Simulation summary

According to PET-OMat-S (machine-learned potential), Ti3Ni2In intermetallic (P4/mmm) has a volume of 15.5 Å³ per atom.

At the HSE06 level, MgCd3Hg2Se2Te4 (P1) shows a volume of 32.8 Å³ per atom.

According to PET-OMAD-S (machine-learned potential), ScGaN2 (P-3m1) has a volume of 10.3 Å³ per atom.

According to r2SCAN, Ga4CO4 (I-4) (+1% uniaxial strain along [110]) has a volume of 13.0 Å³ per atom.